Calculated properties

[hybrid DFT (HSE06)] Al4AsSb3 in P-43m, N interstitial, alloy with ordered site occupancies (remark: a lower state may be missing; spin-orbit coupling matters here, and is left out; this method missed its lab check): (+1/0) donor level above the valence band = 0.21 eV, (+1/0) donor level below the conduction band = 1.22 eV, (0/-1) acceptor level above the valence band = 0.90 eV, (0/-1) acceptor level below the conduction band = 0.53 eV, (-1/-3) transition level above the valence band = 1.04 eV, (-1/-3) transition level below the conduction band = 0.39 eV
[r2SCAN+rVV10] SiO2 (amorphous, OH coverage 4.1 nm⁻²), reaction O-H* + O-PO(OMe)2* → (O)2PO(OMe)* + MeOH (later ligand exchange; following O-H* + PO(OMe)3 → O-PO(OMe)2* + MeOH; the grafted P is bonded to one O of the surface), 1.45 nm² supercell (remark: this method missed its lab check on barriers; one patch of a glass that a learned potential made): Ea = 2.25 eV, reverse energy barrier from the product state before desorption = 1.77 eV
[DFT (LDA)] perovskite-type BaTiO3 in which strontium replaces 2 of the barium atoms and zirconium replaces 2 of the titanium atoms in 8 formula units, single SQS, zero stress, space group Cm, pseudocubic a ≤ b ≤ c (remark: not checked against measurements; its symmetry isn't settled): cell length a = 3.966 angstrom, unit cell parameter b = 3.966 angstrom, c lattice parameter = 4.039 angstrom, V/Z = 63.54 Å^3, average bond angle at the anions bridging octahedra = 173.2 degrees, largest absolute difference between a cell angle and 90° = 0.2 degrees
[hybrid DFT (HSE06)] an O vacancy near the interface of amorphous Al2O3 on ZnO(11-20), 3.8 Å into the ZnO from interface 1, at a site bonded to 4 Zn (remark: one site in one model; a metastable level; this method missed its lab check): +1/0 trap level above the valence band edge of amorphous Al2O3 = 1.14 eV, separation between the amorphous Al2O3 conduction-band edge and the +1/0 trap level, EC − Et = 4.30 eV
[PBEsol ΔSCF on r2SCAN+rVV10 geometries] Co(0001) (clean surface), surface Co atom (bonded to 9 Co, and to Cl of the adsorbate; 0.1 Å above the adsorbate-free surface's top heavy atom; one of 3 alike) beside the adsorbed product of the step MoO2Cl2 → MoO2Cl* + Cl*, adsorbed at a surface density of 1.19 × 10¹⁴ per cm² (remark: its lab check passed, but had no case like this; its calibration, in a metal, may not carry over; the product may have lower forms; about the mean of a spin-split line): Co 2p3/2 binding energy (referenced to the Fermi level, calibrated to one measured line) = 778.13 eV
[DFT (r2SCAN)] wurtzite GaN, B at the Ga position next to Fe at the Ga position, total magnetic moment 5 μB for q = 0 and 4 μB for q = -1 (remark: such energies were too low in their lab check): vertical photoionization energy for electron emission from charge state -1 = 0.52 eV, classical (Franck-Condon) emission energy for radiative hole capture at charge -1 = 1.84 eV
[DFT (r2SCAN)] amorphous In-Ga-Zn-O (In:Ga:Zn = 2:3:1), In atom (bonded to 6 O at 2.16 to 2.29 Å), defect-free quenched configuration #5 (remark: such values missed their lab check, which had only other elements; a learned potential made the glass): ¹¹⁵In quadrupolar coupling constant C_Q = 117 MHz, asymmetry parameter of the nuclear quadrupole interaction = 0.14
[RPBE on r2SCAN geometries] Hf substituting for Ti in amorphous Ti38B25N37, sample mean, one value per site (remark: not checked against measurements; a learned potential made the glass): ΔE_sub, reference: bulk Hf, bulk Ti = 0.33 eV
[PBEsol ΔSCF on r2SCAN+rVV10 geometries] clean β-Si3N4(10-10) surface, C atom (bonded to 3 H and C; C-C 1.52 Å) of intact adsorbed ZnEt2, adsorbed at a surface density of 0.76 × 10¹⁴ per cm² (remark: its lab check passed, but had no case like this; at best metastable, as a reacted form is lower): BE(C 1s) relative to E_vac of the surface prior to adsorption (single-line experimental calibration) = 289.91 eV
[r2SCAN + T-matrix and Boltzmann transport] diamond (C), F interstitial, q = -1, defect density 1×10²⁰ cm⁻³, without phonon-carrier scattering (remark: this method missed its lab check on dopants that give free carriers; rough, as an atom is too loosely held to be harmonic): average inverse phonon lifetime due to defects at 4 THz = 0.98 ns⁻¹, average inverse phonon lifetime due to defects at 6 THz = 0.94 ns⁻¹, average inverse phonon lifetime due to defects at 8 THz = 2.3 ns⁻¹, average inverse phonon lifetime due to defects at 12 THz = 13 ns⁻¹, average inverse phonon lifetime due to defects at 16 THz = 84 ns⁻¹, average inverse phonon lifetime due to defects at 24 THz = 110 ns⁻¹
[hybrid DFT (HSE06)] monoclinic Ga2O3, K at the Ga position, charge +1, spin 3/2, on the Ga site with 4 O at a mean 1.84 Å, about C1 symmetry, nucleus: O with 3 Ga at 1.86 to 1.99 Å, 5.31 Å from the atom with the most spin (remark: a lower, rearranged state exists): integrated p spin density inside the atomic PAW sphere = 0.261 electrons
[rev-vdW-DF2 with spin-orbit coupling] van der Waals heterostructure of monolayer HfSe2 on polar monolayer In2Te3 (α-In2Se3 structure), (2×2)/(√3×√3)R30° supercell, polar layer strained to match, polarization pointing toward HfSe2 on its tetrahedral side (remark: not checked against measurements; rough, as the gap is nearly or fully closed): valence band maximum relative to the vacuum above (at 0.13 of the way from Γ to K in the supercell's folded zone) = -5.148 eV, fraction of the VBM state localized on layer 1 from the bottom = 1 %, fraction of the VBM state localized on layer 2 from the bottom = 99 %, CBM energy vs. upper vacuum level (supercell Γ point) = -5.188 eV, contribution of layer 1 from the bottom to the conduction band minimum = 0.00 %, contribution of layer 2 from the bottom to the conduction band minimum = 100 %
[DFT (r2SCAN)] an O vacancy with added 2 H near the interface of amorphous Al2O3 on amorphous SiO2, 0.5 Å into the amorphous SiO2 from interface 1 (remark: one site in one model; not checked against measurements): total binding energy with respect to 2 isolated H atoms (positive = stable), with the charge state held at 0 = 5.16 eV, total energy gain from adding 2 free H atoms, with the Fermi level in the middle of the gap of amorphous Al2O3 = 5.16 eV, total energy gain from adding 2 free H atoms, with the Fermi level at the bottom of the conduction band of amorphous Al2O3 = 5.52 eV
[DFT (r2SCAN)] C interstitial near the interface of SiO2 on both c-plane faces of 4H-SiC (model no. 3), 1.5 Å into the 4H-SiC from interface 1, the Si face, (0001), of 4H-SiC against SiO2, bonded to 2 C + 1 Si at charge +2, bonded to 1 C + 3 Si at charge -2, Fermi level at the VBM of 4H-SiC, against graphite (remark: one site in one model; its depth differs with its charge; not checked against measurements): E_f (q = -1) = 6.45 eV, E_f (q = -2) = 9.11 eV
[DFT (r2SCAN)] InP in F-43m, Fe_In substitutional defect at a 90° Shockley partial with In core, Burgers vector 1/6⟨112⟩, line along ⟨110⟩, glide plane (111), core structure: glide set, with the double-period reconstruction, one defect per 16.7 Å of line (remark: this method missed its lab check in Si; includes the potential of a charged line, which depends on the cell): defect–dislocation binding energy (>0 attractive), Fermi level 64% up the band gap, core charge +1, bulk charge -1 = 0.48 eV, dislocation binding energy of the defect with charge -1, positive if attractive = -0.16 eV
[ωB97M-V//ωB97X-D3(BJ)] gas-phase reaction between Ga(C2H5)3 and CH3 yielding Ga(CH3CH)(C2H5)2 and CH4 by abstraction: Eckart tunneling coefficient of the highest-lying transition state at 100 °C = 5.9, Eckart tunneling coefficient of the highest-lying transition state at 200 °C = 2.8, Eckart tunneling coefficient of the highest-lying transition state at 300 °C = 2, Eckart tunneling coefficient of the highest-lying transition state at 400 °C = 1.7